Simulation summary

## trigonal WMoS3Te (P3m1, no. 156), neutral Te vacancy defect, 24-atom host supercell, chemical potentials taken from the elemental phases
PET-OMAD-S (machine-learned potential) results
remark: doubtful: it includes the strain energy of another functional's geometry
formation energy E_f: 1.73 eV

## rhombohedral AlBP2 (R3m, no. 160), neutral B vacancy defect, 28-atom host supercell, chemical potentials taken from the elemental phases
GGA-PBEsol results
formation energy E_f: 0.77 eV

## monoclinic CsLiH4SO5 (Cm, no. 8), neutral O vacancy defect (site 3 of 4), 24-atom host supercell, chemical potentials taken from the elemental phases
SevenNet-l3i5 (machine-learned potential) results
formation energy E_f: 3.73 eV

## trigonal TiSnS3Se (P3m1, no. 156), neutral S vacancy defect (site 2 of 3), 24-atom host supercell, chemical potentials taken from the elemental phases
rev-vdW-DF2 results
remark: doubtful: it includes the strain energy of another functional's geometry
formation energy E_f: 1.41 eV

## FeB-type zirconium monosilicide, neutral interstitial O, 32-site supercell, μ_Si at the Si-rich limit
GGA-PBEsol results
formation energy E_f: -1.99 eV

## tetragonal TaVC2 (P4/mmm, no. 123), neutral vanadium vacancy defect, 32-atom host supercell, chemical potentials taken from the elemental phases
r²SCAN results
formation energy E_f: 3.86 eV

## trigonal MgCdSSe (P3m1, no. 156), neutral Mg vacancy defect, 36-atom host supercell, chemical potentials taken from the elemental phases
r2SCAN+rVV10 results
remark: doubtful: it includes the strain energy of another functional's geometry
formation energy E_f: 5.91 eV

## gahnite (zinc aluminate), neutral interstitial Li, 28-atom host supercell, chemical potentials taken from the elemental phases
LDA results
formation energy E_f: 2.79 eV

## rhombohedral Li2IrReO6 (R-3, no. 148), neutral Re vacancy defect, 40-atom host supercell, chemical potentials taken from the elemental phases
GGA-PBE results
remark: doubtful
formation energy E_f: 6.89 eV

## tetragonal LiRuSn4 (I4/mcm, no. 140), neutral Li-on-Ru antisite, 24-atom host supercell, chemical potentials taken from the elemental phases
LAK results
remark: doubtful: it includes the strain energy of another functional's geometry
formation energy E_f: 1.32 eV

## rhombohedral B2NP (R3m, no. 160), neutral N vacancy defect, 28-atom host supercell, chemical potentials taken from the elemental phases
GGA-PBE results
remark: doubtful: it includes the strain energy of another functional's geometry
formation energy E_f: 1.90 eV

## KRbAgAlF6 (F-43m), neutral Ag vacancy, 40-atom cell, from the pure elements
GGA-PBEsol results
formation energy E_f: 0.41 eV

## LiCo3O6 (C2/m), neutral Co vacancy (site 1 of 2), 30-atom cell, from the pure elements
WC results
remark: doubtful: it includes the strain energy of another functional's geometry
formation energy E_f: 4.05 eV

## orthorhombic Nb2WMoSe8 (Pmm2, no. 25), neutral W self-interstitial, 24-atom host supercell, chemical potentials taken from the elemental phases
r2SCAN+rVV10 results
formation energy E_f: 2.02 eV

## monoclinic GaAl2N3 (Cm, no. 8), neutral N vacancy defect (site 5 of 6), 36-atom host supercell, chemical potentials taken from the elemental phases
GGA-PBE results
formation energy E_f: 4.08 eV

## hexagonal Nb2VN3 (P-6m2, no. 187), neutral vanadium vacancy defect, 24-atom host supercell, chemical potentials taken from the elemental phases
GGA-PBE results
formation energy E_f: 4.02 eV